Computed values

[r2SCAN+D4] Zn₂GaPN₄ (No. 82): hole conductivity effective mass (directional harmonic mean) = 1.005 mₑ